Calculated properties

Q: What does DFT-PBE give for monoclinic Nb4C3N2 in C2/m, No. 12 (remark: doubtful: the cell and its end members may not have kept one structure)?
A: The alloy formation enthalpy from the I4/m parent compounds Nb4N5 and Nb4C5 is -20.04 meV/atom.